Calculated properties

At the GGA-PBEsol level, CdGeK2SSe3 (No. 3) shows a CBM effective mass of 0.45 mₑ. At the rVV10 level, C2H6Hg (No. 14) shows a CBM effective mass of 0.79 mₑ. At the DFT-LDA level, O4Pb3 (No. 55) (external pressure of 6 GPa) shows a CBM effective mass of 0.45 mₑ. At the vdW-DF-C09 level, Al2CuIS3 (No. 8) shows a CBM effective mass of 0.53 mₑ.